Calculated properties

r2SCAN predicts that Mg$_2$Ir$_5$AlB$_2$(110) (space group P4/mbm, #127) (remark: on (110), next to Ir) has a r2SCAN dissociative adsorption energy of CO (adjacent fragments) of -0.46 eV.
r2SCAN predicts that NaLaNi$_4$In$_4$(100) (space group P2/m, #10) (remark: on the Na side of (100), C next to In, La and Ni, O to In and Na) has a r2SCAN dissociative adsorption energy of CO (adjacent fragments) of -0.67 eV.